## the reaction SiH3N(CH3)2* → N(CH3)2* + SiH3* on Si-terminated NbSi2(10-12) precovered with 13.7 Si per nm², 1.53 nm² cell
harmonic transition-state theory on optB88-vdW//rev-vdW-DF2 results
remark: the same calculation in rev-vdW-DF2 missed its lab check on clean surfaces' barriers; the surface itself rearranges; the layer has a lower arrangement that the search missed
log10 of the forward rate constant in s⁻¹ (200 °C): 6.8
log10 of the forward rate constant in s⁻¹ (300 °C): 7.8
log10 of the forward rate constant in s⁻¹ (400 °C): 8.5

## adsorbate-free Co (0001) facet, surface Co atom (bonded to 9 Co, and to C and N of the adsorbate; 0.1 Å below the adsorbate-free surface's top heavy atom) beside intact adsorbed benzotriazole, surface concentration Γ = 1.19 nm⁻²
RPBE ΔSCF on r²SCAN+rVV10 geometries results
remark: its lab check passed, but had no case like this; its calibration, in a metal, may not carry over; about the mean of a spin-split line
core-level Co 2p3/2 binding energy (from the Fermi level, calibrated to one measured line): 778.06 eV

## AlN, magnesium atom occupying an aluminum lattice site paired with a vacant aluminum site, charge 0, spin 1, about Cs symmetry, nucleus: Al with 4 N at 1.87 to 1.88 Å, 5.11 Å from the atom with the most spin, mean of 2 alike
r²SCAN on HSE06 geometries results
remark: the ground state is unsure; may be spin-contaminated
quadrupole coupling eQVzz/h of ²⁷Al: 2.70 MHz
net spin on the atom (in its Voronoi cell): -0.001 electrons

## monolayer MoS2, one impact of a neutral 25 eV Ar atom, along the surface normal, aimed 0.1 Å off the outermost atom (S), line of flight 0.10 Å from S at the top and 1.73 Å from Mo 1.6 Å down from the top, substrate at 0 K, at maximum projectile force
PBEsol on r²SCAN geometries results
remark: not checked against measurements; one trajectory, not a mean
potential energy (relative to the slab at rest and the projectile far away): 11.78 eV

## (111)-oriented SrZrO3/BaZrO3 perovskite superlattice, 1 and 1 cation planes in turn, stress-free, space group Pmn21, pseudocubic axes a ≤ b ≤ c, single domain at 0 K and fixed strain
DFT-LDA results
remark: not checked against measurements; the cell is polar, so this may be a frozen ferroelectric's response
mean static permittivity: 37.0
static permittivity normal to the layers: 39.5
static permittivity along a: 37.4
static permittivity along b: 36.9
static permittivity along c: 36.9

## bare WC(0001), ending in W, ordered monolayer of the phosphonic acid C10H6F17O3P (R-PO(OH)2 → RPO3H* + ½ H2, R = 1H,1H,2H,2H-perfluorodecyl), areal density 2.28 nm⁻², 1-molecule supercell
BEEF-vdW on rev-vdW-DF2 geometries results
remark: this kind of calculation missed its lab check; such changes were mostly too negative
change in work function on coating: -1.61 eV

## chlorinated α-Al2O3 (0001) surface with 5.1 terminal Cl and 5.1 bridging OH per nm², reaction O-H* + TiCl4 → O-TiCl3* + HCl (first ligand exchange), periodic cell with a 1.37 nm² cross section
rev-vdW-DF2//r²SCAN+rVV10 results
remark: r2SCAN+rVV10 missed its lab check on barriers
activation barrier (from the adsorbed state): 1.93 eV
transition-state energy (relative to the separated reactants): 1.69 eV
reverse barrier (from an intermediate): 0.27 eV
overall barrier (largest rise from any state to a later one, desorption included): 1.93 eV

## p(2×2)-O/Ir(111) (0.25 ML, fcc hollow), Si atom (bonded to 3 H and Cl) of intact adsorbed SiH3Cl, surface concentration Γ = 0.98 nm⁻²
RPBE ΔSCF on r²SCAN+rVV10 geometries results
remark: its lab check passed, but had no case like this; at best metastable, as a reacted form is lower
core-level Si 2p3/2 binding energy (from the Fermi level, calibrated to one measured line): 101.13 eV